First-principles data

antipolar Pbca phase of HfO$_2$ with In substituted on 6.25% of the cation sites and 1.56% of the O sites vacant for charge compensation, 0% biaxial strain relative to the polar phase's (001) plane, lowest-energy orientation for this phase, one Hf$_{30}$In$_2$O$_{63}$ SQS cell / r²SCAN+rVV10 / effective coordination number of In 6.4 / average length of bonds to In 2.185 Å / effective coordination number of Hf 6.7 / average length of bonds to Hf 2.131 Å / effective coordination number of O 3.4 / average length of bonds to O 2.133 Å